Within DFT-PBEsol, CdGeO3 (space group R-3c, No. 167) (+2% biaxial strain in the (0001) plane) is found to have a hole effective mass mh* harmonically averaged over directions of 2.059 m_e, a strain energy of 10.54 meV/atom and an average of the two in-plane principal stresses (tension taken as positive) of 8.180 GPa.
Within DFT-PBE, Si2CO6 (space group C222) (remark: doubtful) is found to have a hole effective mass mh* harmonically averaged over directions of 2.437 m_e.
Within r2SCAN+D3(BJ), MgCdZn2O4 (space group Amm2, No. 38) (+1.5% uniaxial strain along [010], other dimensions held) is found to have a hole effective mass mh* harmonically averaged over directions of 0.673 m_e, a strain energy of 1.208 meV/atom and a uniaxial stress (tension positive) of 2.354 GPa.
Within AM05, matlockite-type BaFCl (space group P4/nmm) (-0.5% uniaxial strain along [110]) is found to have a hole effective mass mh* harmonically averaged over directions of 1.605 m_e, a strain energy of 0.131 meV/atom and a uniaxial stress (tension positive) of -0.246 GPa.
Within r2SCAN+rVV10, HfSiC2 (space group P63mc, No. 186) is found to have a hole effective mass mh* harmonically averaged over directions of 1.340 m_e.
A two-dimensional structure of Ga3As3H2 was studied in DFT-PBEsol, where its hole effective mass mh* harmonically averaged over directions equals 0.134 m_e.
Rb5CuSe3 (space group P-62m, No. 189) (+3% biaxial strain in the (11-20) plane, other dimensions held) was studied in DFT-r2SCAN (remark: doubtful), where its hole effective mass mh* harmonically averaged over directions equals 3.130 m_e.
ordered K0.5Li0.5Se (space group P63/mmc, No. 194) was studied in DFT-PBEsol, where its hole effective mass mh* harmonically averaged over directions equals 0.833 m_e.